First-principles data

wurtzite AlN (space group P63mc), Y on Al's site next to Zn on Al's site, in its lowest form at each charge
functional: DFT-HSE06
remark: a charge isn't stable at this strain; not checked against measurements
E_form(ε_biax = +2%) − E_form(ε_biax = 0), (001) plane, q = +1, EF = EV: -606 meV